DFT results

boron nitride (BN), knocked-on boron atom, hexagonal BN structure, bonded to 3 N, 192-atom cell at 0 K, at r2SCAN+rVV10's lattice, kicked about 3° off [11-20], 33° from pointing at a bonded neighbour, on a line that passes 0.1 Å from the B atom 2.5 Å ahead, one trajectory after a recoil of 81 eV | r²SCAN molecular dynamics | PKA kinetic energy at t = 22.48 fs 1.58 eV | PKA kinetic energy at t = 34.98 fs 1.72 eV | PKA kinetic energy at t = 51.52 fs 3.02 eV | PKA kinetic energy at t = 76.46 fs 0.92 eV | PKA kinetic energy at t = 114.05 fs 1.05 eV | PKA kinetic energy at t = 170.71 fs 0.82 eV